Calculated properties

Sc₂ZrAs₂Se₂ [Pmmm, orthorhombic] ((010) in-plane biaxial strain of +3%) was studied in PBEsol, where its average DOS within approximately ±0.2 eV of the Fermi level equals 0.437 states/eV per atom, its strain energy per atom equals 25.84 meV per atom and its mean biaxial stress (tension positive) equals 5.891 GPa.
TaAl [Cmmm, orthorhombic] was studied in PBEsol, where its average DOS within approximately ±0.2 eV of the Fermi level equals 0.343 states/eV per atom, its average band velocity magnitude at EF equals 5.811 10⁵ m/s, its Hill shear modulus equals 70.75 GPa, its E_VRH equals 185.1 GPa, its VRH Poisson's ratio equals 0.308 and its longitudinal acoustic velocity (polycrystalline average) equals 4.934 km s⁻¹.
PbHgSeTe [P4/mmm, tetragonal] was studied in PBEsol, where its average DOS within approximately ±0.2 eV of the Fermi level equals 0.284 states/eV per atom and its average band velocity magnitude at EF equals 6.496 10⁵ m/s.
Within PBE, Zn2Al5 [C2/m] (-3% biaxial strain in the (001) plane) is found to have an average DOS within approximately ±0.2 eV of the Fermi level of 0.379 states/eV per atom and a mean biaxial stress (tension positive) of -1.475 GPa.
MgCuBi [P4/nmm, tetragonal] was studied in PBE, where its average DOS within approximately ±0.2 eV of the Fermi level equals 0.198 states/eV per atom.
Within r2SCAN, TaNb4N5 [Cm] is found to have an average DOS within approximately ±0.2 eV of the Fermi level of 0.066 states/eV per atom.
Within PBE, AuCu₃Sn₄ [P2/m, monoclinic] (pressurized to 3 GPa) is found to have an average DOS within approximately ±0.2 eV of the Fermi level of 0.332 states/eV per atom.
Pb₂LaBiO₆ [P4/mmm, tetragonal] was studied in r2SCAN, where its average DOS within approximately ±0.2 eV of the Fermi level equals 0.238 states/eV per atom.
NdPt5 [P6/mmm] (+2% uniaxial strain along [0001]) was studied in PBE, where its average DOS within approximately ±0.2 eV of the Fermi level equals 1.765 states/eV per atom, its spin polarization near the Fermi level equals 58.84 %, its highest spin moment of any atom equals 3.033 Bohr magnetons and its longitudinal stress in uniaxial tension (+) or compression (−) equals 5.173 GPa.
Within PBEsol, LiPbAlBi₂ [Pmmm, orthorhombic] is found to have an average DOS within approximately ±0.2 eV of the Fermi level of 0.518 states/eV per atom.
Within optB88-vdW, Mn₂Fe₂Co [Cm, monoclinic] is found to have an average DOS within approximately ±0.2 eV of the Fermi level of 1.525 states/eV per atom, a spin polarization near the Fermi level of -10.10 % and a highest spin moment of any atom of 0.927 Bohr magnetons.
V₆PdSi [Pm-3, cubic] was studied in PBE, where its average DOS within approximately ±0.2 eV of the Fermi level equals 1.714 states/eV per atom.
Within WC, Al₂Ir [P4/mmm, tetragonal] is found to have an average DOS within approximately ±0.2 eV of the Fermi level of 0.326 states/eV per atom.
Ag₆GaBi [Pmm2, orthorhombic] ((001) in-plane biaxial strain of -1.5%) was studied in PBE, where its average DOS within approximately ±0.2 eV of the Fermi level equals 0.305 states/eV per atom and its mean biaxial stress (tension positive) equals -1.349 GPa.
AgCu₂Sb [F-43m, cubic] (pressurized to 2 GPa) was studied in r2SCAN, where its average DOS within approximately ±0.2 eV of the Fermi level equals 0.283 states/eV per atom and its average band velocity magnitude at EF equals 6.467 10⁵ m/s.
Within PBE, MoCo₂B₄ [Immm, orthorhombic] is found to have an average DOS within approximately ±0.2 eV of the Fermi level of 0.276 states/eV per atom.
HfTaNb₂C₄ [Cmmm, orthorhombic] (pressurized to 1.5 GPa) was studied in PBE, where its average DOS within approximately ±0.2 eV of the Fermi level equals 0.330 states/eV per atom.
MoNiSi₂ [Pmn2₁, orthorhombic] was studied in PBEsol (remark: doubtful), where its average DOS within approximately ±0.2 eV of the Fermi level equals 0.206 states/eV per atom.
lithium indium oxide (LiInO₂) [P4/mmm, tetragonal] was studied in LDA, where its average DOS within approximately ±0.2 eV of the Fermi level equals 0.096 states/eV per atom.
Co₂PdNiGe₄ [Pm, monoclinic] was studied in revTPSS, where its average DOS within approximately ±0.2 eV of the Fermi level equals 0.306 states/eV per atom.
Within RPBE, Ru₂CoNi [P2/m, monoclinic] is found to have an average DOS within approximately ±0.2 eV of the Fermi level of 1.238 states/eV per atom, an average band velocity magnitude at EF of 3.629 10⁵ m/s, a spin polarization near the Fermi level of -10.80 % and a highest spin moment of any atom of 1.234 Bohr magnetons.
Within LDA, FeBN2 [P-3m1] (at 8 GPa) is found to have an average DOS within approximately ±0.2 eV of the Fermi level of 0.443 states/eV per atom.
Within revTPSS, TiCo [Pm-3m, cubic] is found to have an average DOS within approximately ±0.2 eV of the Fermi level of 0.732 states/eV per atom, an average band velocity magnitude at EF of 3.979 10⁵ m/s and a highest spin moment of any atom of 0.987 Bohr magnetons.
iridium dioxide (IrO₂) [P4₂/mnm, tetragonal] ((001) in-plane biaxial strain of +0.75%) was studied in vdW-DF-C09, where its average DOS within approximately ±0.2 eV of the Fermi level equals 0.483 states/eV per atom, its strain energy per atom equals 1.888 meV per atom and its mean biaxial stress (tension positive) equals 3.450 GPa.